Computed values

tetragonal SnZnSb₂ [I-42d]
functional: r2SCAN meta-GGA
calculated density: 5.63 g/cm³
energy relative to competing phases: -38 meV per atom
cohesive energy per atom: 2.57 eV per atom
observed: density 5.752 g/cm³ (chalcopyrite, X-ray)

NiCoF6 [P-1]
functional: r2SCAN+U
calculated minimum direct band gap: 1.57 eV

monoclinic Cd₃MnBa₂As₄ [P2₁/m]
functional: HSE06 hybrid DFT
calculated bandgap: 1.2 eV

orthorhombic Ag₂KCl₃ [Immm]
functional: derived from HSE06 and from r2SCAN's bands with HSE06's correction to the gap (with spin-orbit coupling)
calculated band gap in the presence of spin-orbit coupling: 2.68 eV

KZnSn [P63/mmc]
functional: r2SCAN+rVV10
calculated density: 3.91 g/cm³
energy relative to competing phases: 166 meV per atom
cohesive energy per atom: 2.13 eV per atom
D(EF): 0.44 per eV per atom

tetragonal Ag₃Y₄Si [P4/mmm]
functional: r2SCAN meta-GGA
magnetic moment per atom: 0.0 Bohr magnetons per atom

hexagonal Cu₂Sr₂KBr₂ [P-6m2]
functional: r2SCAN meta-GGA
magnetic moment per atom: 0.0 Bohr magnetons per atom

hexagonal Sc₂Y₃Si₃ [P6₃/mcm]
functional: r2SCAN meta-GGA
magnetic moment per atom: 0.0 Bohr magnetons per atom

tetragonal In₂CaTe [P4/mmm]
functional: r2SCAN+rVV10, from the optical spectrum
free-carrier plasma frequency ωp: 5.03 eV

tetragonal In₅IrTh [P4/mmm]
functional: isotropic Eliashberg theory in PBEsol
superconducting Tc within the isotropic approximation to Eliashberg theory: 0.1 K

orthorhombic CdCaLi [Cmcm]
functional: r2SCAN meta-GGA
photon-energy span of the hyperbolic band: 0.00 eV
C*: 4
L*: 91
colour coordinate a*: -1
b*: 4
smallest principal plasma frequency ħω_p: 3.99 eV

cubic Tc₂Zr [Fd-3m]
functional: linear response in LDA
max. Stoner factor: 0.47